Crystal & Space group & System & Theory & Result & observed \\
\hline
AlB4Sb5 & Imm2 & - & vdW-DF2 & calculated smallest direct gap 0.482 eV & - \\
orthorhombic ScSeF & Pmmn, no. 59 & - & GW (G0W0@HSE06) & calculated smallest direct gap 3.633 eV & - \\
rhombohedral ScBiS3 & R3c, no. 161 & - & HSE06 & calculated smallest direct gap 2.504 eV & - \\
tetragonal Ca5Bi2O2 & P4/mmm, no. 123 & (001) biaxial strain, ε∥ = +3.6%, ε⊥ = 0 & GW (G0W0@HSE06) & calculated smallest direct gap 2.268 eV; median energy of the optical transitions 5.063 eV & - \\
CaIrO3-type Al2O3 & Cmcm & - & DSH & calculated smallest direct gap 8.011 eV & Al2O3 (α, R-3c): band gap = 8.8 eV (300 K) \\
tetragonal GeO2 & I4/m, no. 87 & - & HSE06 & calculated smallest direct gap 4.919 eV & GeO2 (rutile, P42/mnm): optical gap = 5.35 eV (direct-allowed transition) \\
trigonal Sn2CdBr6 & P-31m, no. 162 & in the Pb2CdBr6 lattice & HSE06 & calculated smallest direct gap 2.982 eV & - \\
rhombohedral LaSn2BiO6 & R-3, no. 148 & in the LaSn2TaO6 lattice & PBE0@PBE & calculated smallest direct gap 3.247 eV & - \\